crystal, space group, system, theory, result
orthorhombic CrGdB4, Pbam, point defect H_i, r2SCAN, binding energy of one added H atom -0.91 eV; volume that one added H atom takes up 1.6 Å³; change of the cell's net moment with one H atom added 0.07 μB
ε-SnAg3 (100) surface, Pmmn, -, PBEsol, surface energy 0.78 J/m2
tetragonal S2O5F2 (110) surface, P-42_1c, -, r²SCAN+rVV10, surface energy 0.10 J/m2
LiTaO2, P63/mmc, (11-20) surface, "HSE06, as a correction to r²SCAN", ionisation energy by HSE06 3.71 eV; electron affinity by HSE06 0.99 eV
tetragonal Ti5Te4 (110) surface, I4/m, -, r2SCAN, adsorption energy of F by r2SCAN -1.704 eV
monoclinic Zn16Si15CAs16P16, C2, -, r²SCANh, formation energy -0.30 eV/atom
orthorhombic Bi2Hf, Pnnm, -, r2SCAN, density 12.28 g/cm³; energy above competing phases 10 meV/atom; cohesive energy 3.81 eV/atom; states at Fermi level 0.22 per eV per atom
rhombohedral In3ScS6, R3, -, HSE06, computed least direct gap 2.43 eV; computed band gap with spin-orbit coupling 2.30 eV